Calculated properties

| compound | symmetry | system | theory | result |
|---|---|---|---|---|
| tetragonal Ti2AgZn(110) surface | P4/mmm, tetragonal | d_slab = 6.0 Å | PBEsol | density of states within about 0.2 eV of the Fermi level 1.329 states/eV per atom; spin polarisation near the Fermi level -5.10 %; largest spin moment on one atom 0.109 μB |
| orthorhombic Ta2NbGe6 | C222, orthorhombic | - | vdW-DF-cx | density of states within about 0.2 eV of the Fermi level 0.380 states/eV per atom |